formula & system & functional & remark & harmonic wavenumber [cm-1] \\
\hline
α-cristobalite SiO2(101) with 4.9 single silanols per nm² & band of the Si-O stretch of OH bonded to Si (the lower in wavenumber of 2 such; one mode per cell) at the reacting site after the step Zn-O-H* + Hf(NMe2)4 → Zn-O-Hf(NMe2)3* + HNMe2 (earlier: ZnMe2 binds at O-H and loses Me as CH4, then H2O replaces the grafted group's Me with OH, releasing CH4), 1.6 nm² cell & PBEsol & such values missed their lab check in r2SCAN+rVV10; the product may have lower forms & 897 \\